DFT results

Calculations on TlSrCl3 (Cmcm) with r²SCAN+rVV10 yield a VB1–VB2 splitting of 0.28 eV.